r2SCAN+rVV10 gives the WF6 + clean bixbyite Y2O3(111) system (intact molecule, surface coverage 0.52 nm^-2) a min. d(F–Y), adsorbate F to surface Y of 2.34 angstrom, a min. d(W–O), adsorbate W to surface O of 1.84 angstrom and a largest W-F bond length change upon adsorption of 0.208 angstrom.